Computed values

crystal, symmetry, case, method, theoretical band gap [eV]
CrAs₂, "C2/m, monoclinic", +1.5% uniaxial strain along [001], HSE, 0.00